Simulation summary

[r2SCAN+U+rVV10] rhombohedral Be2Co(BO3)2 (R-3): shear modulus G = 43 GPa, modulus of elasticity = 112 GPa
[r²SCAN] monoclinic Al3O4(OH) (Cc): shear modulus G = 101 GPa, modulus of elasticity = 248 GPa
[r2SCAN+U] Ni3V2O6 (P-1): largest atom-resolved magnetic moment = 1.66 Bohr magnetons, magnetization = 0.00 T, E(lowest non-FM order) − E(FM) = -15 meV per magnetic atom
[G₀W₀@r2SCAN, before the exciton] tetragonal ZnInGaS4 (I-4): theoretical E_g (G0W0, no excitonic correction) = 3.40 eV
[r²SCAN] orthorhombic ZnGa2O2 (Pbca): magnetic moment per atom = 0.0 Bohr magnetons per atom
[r²SCAN] triclinic Ga2NbO5 (P-1): ΔE_f = -2.3 eV atom⁻¹
[r²SCAN] Cs4Sb2IBrCl10 (Cmmm), (112) surface, another cut: work function Φ = 4.5 eV
[r²SCAN] monoclinic Rb6Co2O7(10-2) surface (P2_1/c): surface energy γ = 0.3 J m⁻²